compound & case & method & remark & distance from the attacked C to the double bond's other C [Å] & distance from the attacked C to the molecule's Br [Å] & distance from the molecule's Br to the transferred H [Å] & distance from the double bond's other C to the transferred H [Å] \\
\hline
C$_{96}$H$_{54}$ model of a-C:H at 36 at% H & reaction C=C + HBr → C(Br)-CH of one molecule with one C=C bond, at one 1.34 Å bond picked for a low transition state, with the attacked C bonded to 3 C, and the double bond's other C to 1 H and 2 C at angles of 119° and 126° to the bond, in the product & r2SCAN+rVV10 & the glass is a bond-switching model & 1.51 & 2.06 & 2.86 & 1.10 \\